With GGA-PBEsol, we obtain for AgMgSn (I4mm) a ΔH_f of -0.1 eV atom⁻¹. With rVV10, we obtain for AuGaSe2 (P1) a ΔH_f of -0.2 eV atom⁻¹.